| formula | symmetry | functional | result |
|---|---|---|---|
| BaTcO₄ | I4₁/a, no. 88 | DFT-r2SCAN | field gradient Vzz (Ba) -3.23 ×10²¹ V/m²; field gradient's asymmetry (Ba) 0.00; quadrupole coupling size (Ba) 18.4 MHz; highest NQR line (Ba) 9.20 MHz; field gradient Vzz (Tc) -7.90 ×10²¹ V/m²; field gradient's asymmetry (Tc) 0.00 |
| La₃Pd₄Si₂ | C2/m, no. 12 | DFT-r2SCAN | field gradient Vzz (Si) 0.82 ×10²¹ V/m²; field gradient's asymmetry (Si) 0.74 |